[DFT (LDA)] SrY2O4 in Cmcm (remark: doubtful): hole effective mass m_h* harmonically averaged over directions = 1.374 m0
[DFT-r2SCAN] Al1 Ga1 La2 O6 in P21/c (remark: doubtful): hole effective mass m_h* harmonically averaged over directions = 1.534 m0